Calculated properties

Q: What does r2SCAN give for Sr5La2Pd17 in P-3m1?
A: The shear modulus μ is 36 GPa and the elastic modulus (E) is 96 GPa.

Task: estimate the r2SCAN+D4 result for Bi3Pt2La5Sb2 in P-3m1.
Answer: shear modulus μ 33 GPa and elastic modulus (E) 85 GPa

Q: What does r2SCAN give for Al2ZnTi in P4/mmm?
A: The shear modulus μ is 90 GPa and the elastic modulus (E) is 214 GPa.

Q: What does r2SCAN give for Os2Ti4O in Fd-3m?
A: The shear modulus μ is 101 GPa and the elastic modulus (E) is 263 GPa.

Task: estimate the r2SCAN result for Ti6LaN9 in P-31m.
Answer: shear modulus μ 90 GPa and elastic modulus (E) 230 GPa

Q: What does r2SCAN give for HfScC in Pnma?
A: The shear modulus μ is 74 GPa and the elastic modulus (E) is 186 GPa.

Q: What does r2SCAN+U give for lithium nickel vanadate (LiNiVO4) in P2/c?
A: The shear modulus μ is 72 GPa and the elastic modulus (E) is 184 GPa.

Q: What does r2SCAN give for Mo2Tc2C3 in P63/mmc?
A: The shear modulus μ is 231 GPa and the elastic modulus (E) is 570 GPa.

Q: What does r2SCAN+U give for RuTi11O24 in C222?
A: The shear modulus μ is 62 GPa and the elastic modulus (E) is 169 GPa.

Q: What does r2SCAN give for TcSi2 in I4/mmm?
A: The shear modulus μ is 125 GPa and the elastic modulus (E) is 316 GPa.

Q: What does r2SCAN give for Tc4V3Ti2 in P-3m1?
A: The shear modulus μ is 105 GPa and the elastic modulus (E) is 275 GPa.

Q: What does r2SCAN+rVV10 give for Be3Nb in R-3m?
A: The shear modulus μ is 137 GPa and the elastic modulus (E) is 319 GPa.